DFT results

FeOCl (space group P2/c), -1.5% uniaxial strain along [100] by HSE03 → maximum site-projected spin moment 3.884 μB
NaV2O5 (space group Pmmn) by GGA-PBE → maximum site-projected spin moment 0.538 μB